Computed values

potassium hexabromoselenate(IV) in Fm-3m, +0.5% uniaxial strain parallel to [110] by rSCAN (remark: doubtful) => orientationally averaged effective hole mass (harmonic average) 1.075 m_e
AlAs3In2 in P3m1 by PBE+D3(BJ) => ΔHf -0.23 eV/atom
InGa2As2Sb in Imm2, -2% biaxial strain in the (001) plane by DFT-r2SCAN => E_strain 6.583 meV atom⁻¹, half-trace of the in-plane stress tensor (compression negative) -2.038 GPa
BrIn2Ni3P in R3m, (0001)-plane biaxial strain: +2% by DFT-r2SCAN => mean density of states in a window of roughly ±0.2 eV centred on EF 0.411 states/eV per atom
bismuth orthovanadate in P4/nbm, +2.4% strain along [100], no Poisson relaxation by B3LYP => theoretical band gap 2.75 eV
Fe3Mn3O8 in R-3m by vdW-DF-cx (remark: not the ground state) => mean density of states in a window of roughly ±0.4 eV centred on EF 0.938 states/eV per atom, spin polarization around the Fermi energy -15.59 %, largest on-site spin moment 4.126 μB
CNNbV in Pmm2, keeping the TaNbCN lattice by DFT-PBE => mean density of states in a window of roughly ±0.2 eV centred on EF 0.686 states/eV per atom, ⟨vF⟩ 2.416 10⁵ m/s, spin polarization around the Fermi energy -17.83 %, largest on-site spin moment 0.328 μB
Cr6Pt7Y4 in R-3m by DFT-PBE => largest on-site spin moment 3.160 μB